Computed values

ordered Mg0.5Zn0.5O (R3m, no. 160), biaxial ε∥ = +2.4%, (10-10) plane by PBEsol on HSE06 bands+SOC → isotropic average of the electron mobility at room temperature 237.2 cm2/V·s, electron mobility (strain-plane average, 300 K) 244.2 cm2/V·s, out-of-plane electron mobility at room temperature under in-plane strain 223.0 cm2/V·s
CaAl2Te4 (P4/nbm), -0.5% biaxial strain in the (001) plane by DFT-r2SCAN → static dielectric constant κ 12.7
WTi3 (Cmmm, no. 65) by DFT-PBEsol → mean atomic volume 16.2 Å3/atom
LaRu2Ge2 (I4/mmm, no. 139), at the lattice parameters of LaCo2Ge2 by DFT-PBEsol → lowest Γ-point phonon frequency excluding acoustic modes (imaginary reported as negative) 128.8 cm^-1